{"compound": "NbAs2", "space_group": "C2/m, No. 12", "system": "uniaxially strained by +1% along [100], zero transverse strain", "method": "DFT-PBEsol", "average distance from each atom to its closest neighbor [Å]": 2.609, "smallest first-neighbour distance of arsenic [Å]": 2.472, "longest As bond length in the first coordination shell [Å]": 3.065}